We ran r²SCAN+rVV10 on the (110) surface of Rb2CdCl4 (I4/mmm) (ending in half a plane of Cl over Rb2CdCl2) and found that its surface formation energy is 0.28 J/m2. We ran r²SCAN+rVV10 on a (001) slab of AgAlP2S6 (C2) (outermost layer 3 S, subsurface P) and found that its surface formation energy is 0.14 J/m2. When the (10-11) surface of Sr2LaMg9 (R-3m) (ending in half a plane of La over Mg) is calculated with r²SCAN, the surface formation energy is 0.73 J/m2. We ran r²SCAN on a (010) slab of kieserite-type ZnSeO4·H2O (outermost layer a half-occupied layer of Zn, subsurface 2 O) and found that its surface formation energy is 0.53 J/m2.